First-principles data

Crystal  Symmetry  Theory  Remark  Result
orthorhombic SrNbO₂N (strontium niobium oxynitride)  #46  r2SCAN with independent particles and r2SCAN's gap, where absorption reaches 1 per μm  -  photon energy at α = 1 × 10⁴ cm⁻¹ 2.34 eV
orthorhombic TiSb₂O₅  #60  r2SCAN with independent particles and HSE06's gap, where absorption reaches 1 per μm  -  photon energy at α = 1 × 10⁴ cm⁻¹ 2.04 eV
Ba2AuInO5  P4/mmm  r2SCAN+rVV10 with independent particles and HSE06's gap, where absorption reaches 1 per μm  1.19 eV above the gap  photon energy at α = 1 × 10⁴ cm⁻¹ 3.12 eV
3R-copper aluminum oxide  -  r2SCAN with independent particles and HSE06's gap, where absorption reaches 1 per μm  by direct transitions alone, 0.49 eV above the indirect gap  photon energy at α = 1 × 10⁴ cm⁻¹ 3.98 eV
trigonal HgIn₂S₂  #164  r2SCAN+rVV10 with independent particles and HSE06's gap, where absorption reaches 1 per μm  by direct transitions alone, 0.37 eV above the indirect gap  photon energy at α = 1 × 10⁴ cm⁻¹ 1.62 eV
NbSe2Br2  C2/m  r2SCAN+rVV10 with independent particles and HSE06's gap, where absorption reaches 1 per μm  by direct transitions alone, 0.10 eV above the indirect gap  photon energy at α = 1 × 10⁴ cm⁻¹ 1.83 eV
monoclinic GaAlO3  C2/m  an independent-particle absorption spectrum (r2SCAN, shifted to HSE06's gap)  by direct transitions alone, 0.12 eV above the indirect gap  photon energy at α = 1 × 10⁴ cm⁻¹ 5.26 eV
trigonal BaSr₂GeBr₂  #164  r2SCAN+rVV10 with independent particles and HSE06's gap, where absorption reaches 1 per μm  by direct transitions alone, 0.16 eV above the indirect gap  photon energy at α = 1 × 10⁴ cm⁻¹ 1.02 eV
monoclinic Ba₂AuO₃  #12  r2SCAN with independent particles and r2SCAN's gap, where absorption reaches 1 per μm  by direct transitions alone, 0.13 eV above the indirect gap  photon energy at α = 1 × 10⁴ cm⁻¹ 2.20 eV
tetragonal KSn₂Br₅  #140  r2SCAN+rVV10 with independent particles and HSE06's gap, where absorption reaches 1 per μm  by direct transitions alone, 0.27 eV above the indirect gap  photon energy at α = 1 × 10⁴ cm⁻¹ 3.24 eV
Rb2Zn4As3H  P-3m1  an independent-particle absorption spectrum (r2SCAN+D3, shifted to HSE06's gap)  -  photon energy at α = 1 × 10⁴ cm⁻¹ 1.67 eV; ε_∞ (IPA) 8.87; optical absorption coefficient α at 1310 nm 0.33 per μm; polarization anisotropy of the absorption onset 0.39 eV; calculated optical absorption edge minus bandgap 0.93 eV
Lu2C3Cl2  I4/mmm  r2SCAN+D4 with independent particles and r2SCAN+D4's gap, where absorption reaches 1 per μm  by direct transitions alone, 0.86 eV above the indirect gap  photon energy at α = 1 × 10⁴ cm⁻¹ 1.05 eV
orthorhombic CsBr₂Cl (cesium dibromochloride)  #26  r2SCAN+rVV10 with independent particles and HSE06's gap, where absorption reaches 1 per μm  by direct transitions alone, 0.15 eV above the indirect gap  photon energy at α = 1 × 10⁴ cm⁻¹ 3.45 eV
InNbO3  I41md  r2SCAN with independent particles and HSE06's gap, where absorption reaches 1 per μm  by direct transitions alone, 0.55 eV above the indirect gap  photon energy at α = 1 × 10⁴ cm⁻¹ 0.99 eV
NaAs  P212121  an independent-particle absorption spectrum (r2SCAN, shifted to HSE06's gap)  by direct transitions alone, 0.09 eV above the indirect gap  photon energy at α = 1 × 10⁴ cm⁻¹ 1.23 eV
tetragonal MgIn₂SnP₄  #111  r2SCAN+rVV10 with independent particles and r2SCAN+rVV10's gap, where absorption reaches 1 per μm  by direct transitions alone, 0.15 eV above the indirect gap  photon energy at α = 1 × 10⁴ cm⁻¹ 1.15 eV